Computed values

Calculations on the H_i-Vac_Si associate in Si-I (charge 0, spin 1/2, about Cs symmetry, nucleus: Si with 3 Si at 2.35 to 2.49 Å, 3.72 Å from the atom with the most spin, mean of 2 alike) with r²SCAN on HSE06 geometries yield a spin-up minus spin-down electron count in the atom's Voronoi cell of 0.021 electrons.